Q: What does RPBE on r²SCAN geometries give for Ni on N's site in Ta4N3 in I4/mmm (an ordered alloy, the lowest of the inequivalent sites, rich limits set by the pure elements or spontaneous vacancies, ignoring other compounds) (remark: not checked against measurements)?
A: The solution energy (Ta-rich, Ni from bulk Ni) is 2.71 eV and the solution energy (N-rich, Ni from bulk Ni) is 2.82 eV.

Task: estimate the r2SCAN meta-GGA result for interstitial C in ZrN in Fm-3m (most stable site, C takes a site of N and pushes that atom out, C next to 1 N, host N displaced off the lattice sites, C taken from CH4 with release of H2) (remark: not checked against measurements).
Answer: solution energy (without zero-point energy) 5.34 eV and solution energy (with zero-point energy) 4.78 eV

Task: estimate the rev-vdW-DF2 on r²SCAN+rVV10 geometries result for one Ar atom in organosilicate glass (SiCOH) with one methyl group to each Si (modelled as Si22C22O33H66) (at one cell's lowest site, centred 2.87 Å from the nearest atom of the undisturbed glass, closest contact Ar to H 2.94 Å) (remark: not checked against measurements; the glass is a bond-switching model).
Answer: solution energy (from the free gas, negative if bound) -0.22 eV

Task: estimate the HSE06 on r²SCAN geometries result for H-free amorphous silicon oxycarbide (9% C) with one extra Ru atom (defect charge 0, energetically preferred site of each cell, arithmetic mean over cells) (remark: not checked against measurements; the glass is a bond-switching model).
Answer: solution energy (against a free Ru atom) -2.30 eV

Q: What does r2SCAN meta-GGA give for S trapped at a vacancy of Ti in TiSi2 in Fddd (S next to 4 Ti and 6 Si, one Si atom moved from its own site to a site of Ti, including the vacancy's formation, S taken from S2 gas, removed Ti referred to the pure element) (remark: not checked against measurements)?
A: The solution energy (without zero-point energy) is 3.60 eV and the solution energy (with zero-point energy) is 3.62 eV.

Q: What does r2SCAN meta-GGA give for Co on Ta's site in Ta2AlC in P63/mmc (remark: not checked against measurements)?
A: The solution energy (against bulk Co and bulk Ta) is 2.27 eV.

Task: estimate the DD-PBE0 on r²SCAN geometries result for an added Co atom in a-Si3N4 (net charge +3, Fermi energy at midgap, cell average over ground-state sites) (remark: not checked against measurements; a learned potential made the glass; charge or spin leaves the guest in some cells; the guest binds to a flaw of the glass in some cells; an electronic state is unsure).
Answer: solution energy (against a free Co atom) 0.50 eV

Task: estimate the HSE06 on r²SCAN geometries result for an isolated Ru atom dissolved in a-SiO2 (OH:Si = 1:6) (defect charge 0, energetically preferred site of each cell, arithmetic mean over cells) (remark: not checked against measurements; the glass is a bond-switching model).
Answer: solution energy (against a free Ru atom) -1.55 eV

Task: estimate the optB86b-vdW on r²SCAN geometries result for Li on Cu's site in Cu in Fm-3m (remark: not checked against measurements).
Answer: solution energy (against bulk Li) -0.14 eV

Task: estimate the r²SCAN+rVV10 on rescaled r²SCAN geometries result for an interstitial H atom in WC in P-6m2 (lowest-energy site, H coordinated by 3 W and 6 C, relative to gas-phase H2) (remark: not checked against measurements).
Answer: solution energy (without zero-point energy) 0.56 eV and solution energy (with zero-point energy from r2SCAN) 0.71 eV

Task: estimate the PBE0-D3(BJ) on r²SCAN+rVV10 geometries result for one NH3 molecule in low-k organosilicate glass (SiCOH) with a 2:3 CH3:Si ratio (Si27C18O45H54 supercell) (most favorable site in one cell, center to nearest glass atom 1.19 Å before insertion, shortest contact after insertion 2.44 Å for H–H) (remark: not checked against measurements; the glass is a bond-switching model).
Answer: solution energy (from the free gas, negative if bound) -0.38 eV

Task: estimate the r²SCAN+rVV10 on rescaled r²SCAN geometries result for H trapped at a vacancy of Nb in Nb2N in P-31m (H coordination: 3 Nb + 1 N, incl. E_f of the Nb vacancy, μ_H from H2(g), μ_Nb from elemental Nb) (remark: not checked against measurements).
Answer: solution energy (without zero-point energy) 2.57 eV and solution energy (with zero-point energy from r2SCAN) 2.62 eV

Q: What does r²SCAN+rVV10 on rescaled r²SCAN geometries give for H trapped at a vacancy in Zr in P63/mmc (H next to 3 Zr, including the vacancy's formation, H taken from H2 gas) (remark: not checked against measurements)?
A: The solution energy (without zero-point energy) is 1.53 eV and the solution energy (with zero-point energy from r2SCAN) is 1.58 eV.

Q: What does PBEsol on rescaled r²SCAN geometries give for B trapped at a vacancy of Co in CoAl in Pm-3m (8 Al and 6 Co around B, counting Co vacancy formation relative to pure Co, B chemical potential set by its α-rhombohedral phase) (remark: not checked against measurements; run without spin, though r2SCAN would give the crystal moments)?
A: The solution energy (without zero-point energy) is 2.97 eV.

Task: estimate the r2SCAN meta-GGA result for Ga on Cu's site in CuAl2 in I4/mcm (remark: not checked against measurements).
Answer: solution energy (against bulk Ga and bulk Cu) 0.81 eV

Task: estimate the r2SCAN meta-GGA result for B trapped at a vacancy of Sc in Al3Sc in Pm-3m (4 Al and 1 Sc around B, counting Sc vacancy formation relative to pure Sc, B chemical potential set by its α-rhombohedral phase) (remark: not checked against measurements; a site further from the vacancy may bind it more).
Answer: solution energy (without zero-point energy) 4.03 eV

Task: estimate the PBEsol on rescaled r²SCAN geometries result for interstitial N in Hf in P63/mmc (most stable site, N next to 6 Hf, N taken from NH3 with release of H2) (remark: the same calculation in r2SCAN missed its lab check on heats of solution).
Answer: solution energy (without zero-point energy) -2.90 eV and solution energy (with zero-point energy from r2SCAN) -3.32 eV

Task: estimate the rev-vdW-DF2 on r²SCAN+rVV10 geometries result for one Kr atom in amorphous-phase HfSiO4 (at the minimum-energy site of one simulation cell, centre 2.59 Å from the closest atom of the guest-free glass, closest contact Kr···O = 2.82 Å) (remark: not checked against measurements; a learned potential made the glass).
Answer: solution energy (from the free gas, negative if bound) 0.33 eV

Task: estimate the r2SCAN meta-GGA result for one excess Ni atom in hydrogenated a-SiCN at 39 at.% H (defect charge 0, energetically preferred site of each cell, arithmetic mean over cells) (remark: not checked against measurements; the glass is a bond-switching model).
Answer: solution energy (against bulk Ni) 1.46 eV and solution energy (against a free Ni atom) -3.13 eV

Task: estimate the r2SCAN meta-GGA result for H trapped at a vacancy of V in VSi2 in P6222 (H coordination: 1 V + 2 Si, incl. E_f of the V vacancy, μ_H from H2(g), μ_V from elemental V) (remark: not checked against measurements).
Answer: solution energy (without zero-point energy) 3.77 eV and solution energy (with zero-point energy) 3.82 eV

Task: estimate the optB86b-vdW on r²SCAN geometries result for interstitial Pt in Ti5Si3 in P63/mcm (remark: not checked against measurements; a lower electronic state may exist).
Answer: solution energy (against bulk Pt) 0.14 eV

Task: estimate the PBEsol on r²SCAN geometries result for Au incorporated on the Ni sublattice in NiAl in Pm-3m (rich conditions defined by equilibrium with the elemental solids or by vacancy formation energies falling to zero, other intermetallic or compound phases disregarded) (remark: not checked against measurements).
Answer: solution energy (Ni-rich, Au from bulk Au) 1.03 eV and solution energy (Al-rich, Au from bulk Au) -0.08 eV

Task: estimate the RPBE on r²SCAN geometries result for an added Rh atom in a-Ti37Al27C36 (seeded in the largest open-volume sites and relaxed, site-averaged) (remark: not checked against measurements; a learned potential made the glass).
Answer: solution energy (against bulk Rh) -1.31 eV

Task: estimate the r2SCAN meta-GGA result for an interstitial metal impurity, Mo, in hydrogenated amorphous Si with 10 at.% H (net charge +1, Fermi energy at midgap, cell average over ground-state sites) (remark: not checked against measurements; a learned potential made the glass; charge or spin leaves the guest in some cells; the glass settled further in some cells).
Answer: solution energy (against bulk Mo) 0.60 eV and solution energy (against a free Mo atom) -5.01 eV

Q: What does r²SCAN+rVV10 give for one He atom in amorphous Al2SiO5 (at one cell's lowest site, centred 2.62 Å from the nearest atom of the undisturbed glass, closest contact He to O 2.64 Å) (remark: not checked against measurements; a learned potential made the glass)?
A: The solution energy (from the free gas, negative if bound) is 0.02 eV and the zero-point correction to the solution energy is 0.03 eV.

Task: estimate the r2SCAN meta-GGA result for an extra Sc atom in amorphous SiO2 (charge +1, Fermi level at mid-gap, mean over cells' lowest sites) (remark: not checked against measurements; a learned potential made the glass).
Answer: solution energy (against bulk Sc) -0.87 eV and solution energy (against a free Sc atom) -4.88 eV

Q: What does RPBE on rescaled r²SCAN geometries give for O trapped at a vacancy of Al in RhAl in Pm-3m (O next to 4 Al and 1 Rh, one Rh atom moved from its own site to a site of Al, including the vacancy's formation, O taken from O2 gas, removed Al referred to the pure element) (remark: not checked against measurements)?
A: The solution energy (without zero-point energy) is 2.15 eV and the solution energy (with zero-point energy from r2SCAN) is 2.17 eV.

Q: What does HSE06 on r²SCAN geometries give for an added Zn atom in a-LaAlO3 (defect charge 0, energetically preferred site of each cell, arithmetic mean over cells) (remark: not checked against measurements; a learned potential made the glass)?
A: The solution energy (against a free Zn atom) is 0.65 eV.

Q: What does r2SCAN meta-GGA give for an extra Sn atom in amorphous Si3N4 (charge +2, Fermi level at mid-gap, mean over cells' lowest sites) (remark: not checked against measurements; a learned potential made the glass; the guest binds to a flaw of the glass in some cells)?
A: The solution energy (against bulk Sn) is 2.57 eV and the solution energy (against a free Sn atom) is -0.56 eV.

Task: estimate the optB86b-vdW on r²SCAN geometries result for Ta incorporated on the Si sublattice in MoSi2 in I4/mmm (remark: not checked against measurements; may not be converged with the cell's size).
Answer: solution energy (against bulk Ta and bulk Si) 2.24 eV

Q: What does PBE0-D3(BJ) on r²SCAN+rVV10 geometries give for one H2 molecule in hydrogenated amorphous silicon carbonitride (SiCN:H) with 39% H (modelled as Si36N22C28H54) (at one cell's lowest site, centred 2.32 Å from the nearest atom of the undisturbed glass, closest contact H to H 2.29 Å) (remark: not checked against measurements; the glass is a bond-switching model)?
A: The solution energy (from the free gas, negative if bound) is -0.13 eV.

Q: What does DD-PBE0 on r²SCAN geometries give for Ir_i in a-SiN:H ([H] = 20 at.%) (net charge +1, Fermi energy at midgap, cell average over ground-state sites) (remark: not checked against measurements; the glass is a bond-switching model; the glass settled further in some cells)?
A: The solution energy (against a free Ir atom) is -4.70 eV.